Calculated properties

We ran r²SCAN + T-matrix and Boltzmann transport on an Ir-on-Si substitution in β-CSi (charge +1, no free-carrier scattering, 1e20 defects/cm³) (remark: this method missed its lab check on dopants that give free carriers) and found that its mean phonon-defect scattering rate τ⁻¹ at 2 THz from the mass perturbation V_M alone is 3.7 ns⁻¹, its mean phonon-defect scattering rate τ⁻¹ at 3 THz from the mass perturbation V_M alone is 48 ns⁻¹, its mean phonon-defect scattering rate τ⁻¹ at 4 THz from the mass perturbation V_M alone is 740 ns⁻¹, its mean phonon-defect scattering rate τ⁻¹ at 6 THz from the mass perturbation V_M alone is 130 ns⁻¹, its mean phonon-defect scattering rate τ⁻¹ at 8 THz from the mass perturbation V_M alone is 65 ns⁻¹ and its mean phonon-defect scattering rate τ⁻¹ at 12 THz from the mass perturbation V_M alone is 63 ns⁻¹.
We ran HSE06 (partly with r²SCAN force constants) + T-matrix and Boltzmann transport on a Pt-on-Ga substitution in β-Ga2O3 (C2/m) (octahedral Ga site, charge +1, no free-carrier scattering, 1e20 defects/cm³) (remark: the same calculation in r2SCAN missed its lab check on dopants that give free carriers) and found that its mean phonon-defect scattering rate τ⁻¹ at 1.5 THz from the mass perturbation V_M alone is 2.2 ns⁻¹, its mean phonon-defect scattering rate τ⁻¹ at 2 THz from the mass perturbation V_M alone is 13 ns⁻¹, its mean phonon-defect scattering rate τ⁻¹ at 3 THz from the mass perturbation V_M alone is 99 ns⁻¹, its mean phonon-defect scattering rate τ⁻¹ at 4 THz from the mass perturbation V_M alone is 55 ns⁻¹ and its mean phonon-defect scattering rate τ⁻¹ at 6 THz from the mass perturbation V_M alone is 28 ns⁻¹.